Calculated properties

DFT (r2SCAN) gives trigonal Cs2KCu44Ag6 (space group #164) a weighted surface energy of the Wulff shape of 0.23 J/m^2, a proportion of the equilibrium particle surface occupied by the dominant facet type of 85 %, a flatness of the equilibrium crystal shape of 10.53, an elongation of the equilibrium morphology of 1 and a sphericity Ψ of the equilibrium particle shape of 0.42.

r²SCAN+rVV10 predicts that triclinic Rb4Sr2ZrNbO7N (space group #1) has a modulus of rigidity (G) of 15 GPa and a Young's modulus (Y) of 40 GPa.